Calculated properties

Task: estimate the DFT-r2SCAN result for a (023)-oriented surface of Nb5 Ta4 Ti2 (space group P-1, no. 2).
Answer: WF 4.63 eV

Task: estimate the DFT-r2SCAN result for a (101)-oriented surface of Ag1 Au2 Ca2 (space group Immm, no. 71).
Answer: WF 2.94 eV